Simulation summary

Q: What does RPBE//r²SCAN+rVV10 give for the reaction PhNMe2 → C8H10N* + H* (by C-H scission; PhNMe2 = N,N-dimethylaniline) on clean copper (111) surface (0.88 nm² of surface per supercell) (remark: r2SCAN+rVV10 missed its lab check on barriers)?
A: The ΔE‡ (from the adsorbed state) is 1.03 eV and the ΔETS (vs. separated reactants) is 1.83 eV.

Task: estimate the RPBE//rev-vdW-DF2 result for *CH3NCCH2 → *CH3NCCH + *H on RuAl(100) (Al-terminated) (remark: not checked against measurements).
Answer: ΔE_rxn (species adsorbed separately) 0.72 eV

Task: estimate the DFT (r2SCAN) result for the carbon–germanium complex (C(O)–Ge(In)) in bixbyite In2O3 (charge +3, C1 symmetry, local vibrational mode: the highest of 4, mainly a stretch of O-C).
Answer: mode kinetic energy fraction on the defect C 0.67, fractional contribution to the kinetic energy of the mode from one oxygen atom located 1.28 Å from the defect carbon 0.32 and angle between ⟨111⟩ and the displacement of the defect C atom 19 deg

Task: estimate the transition-state theory on r²SCAN+rVV10 result for the reaction C2H4(g) → C2H4* (addition to dangling bonds; one C atom bonds to each site) at the two atoms of one dimer (bare Si and bare Si) on bare Si(001)-2×1 surface (slab model with a 2.36 nm² lateral cell) (remark: this method missed its lab check on barriers).
Answer: log10 of the gas-surface reaction rate in s⁻¹ per free site at a reactant gas pressure of 1 Torr and 1000 °C 4.7, log10[k(400 °C)/s⁻¹], starting from the adsorbed state 11.8, log10[k(600 °C)/s⁻¹], starting from the adsorbed state 11.9, log10[k(800 °C)/s⁻¹], starting from the adsorbed state 11.9 and log10[k(1000 °C)/s⁻¹], starting from the adsorbed state 12.0

Q: What does ωB97M-V/SMD//B3LYP-D4 give for SiF3–GeH3 + H2O (aqueous Si–Ge cleavage, SiGe cluster model) (3 additional explicit water molecules, pure water, associative mechanism) (remark: this method missed its lab check; ωB97M-V's barriers for Ge and SiGe are far above those from measured etch rates)?
A: The in vacuo electronic energy contribution to the free energy of activation at 25 °C is 102.8 kJ/mol, the solvation part of ΔG_act (continuum model, T = 25 °C) is -65.5 kJ/mol, the zero-point correction to the Gibbs free energy barrier at 25 °C is -1.8 kJ/mol, the thermal enthalpy contribution to ΔG‡ at 25 °C is 0.8 kJ/mol and the entropic contribution (−TΔS‡) to the Gibbs free energy of activation at 25 °C is 39.9 kJ/mol.

Task: estimate the a collision-limit estimate on r²SCAN-D4//PBE0-D3(BJ) result for the gas-phase reaction Zr(NHtBu)4 → Zr(NHtBu)3 + NHtBu (remark: not checked against measurements).
Answer: upper bound on log10(k∞/s⁻¹) at 200 °C -19.4, upper bound on log10(k∞/s⁻¹) at 300 °C -12.4 and upper bound on log10(k∞/s⁻¹) at 400 °C -7.5

Task: estimate the PBE0-D3(BJ)//ωB97X-D3(BJ) result for the O⁻ + Mo(O)H2⁺ ion-pair channel of gas-phase MoO2H2 under electron impact (remark: not checked against measurements).
Answer: thermodynamic threshold (T = 0 K) 13.26 eV

Task: estimate the scalar-relativistic Hartree-Fock result for an isolated neutral Nb–Ta atom pair (lowest state found, head-on (180° c.m. scattering), c.m. energies) (remark: not checked against measurements).
Answer: internuclear separation at closest approach for E = 300 eV 0.937 Å, internuclear separation at closest approach for E = 1000 eV 0.703 Å and internuclear separation at closest approach for E = 3000 eV 0.519 Å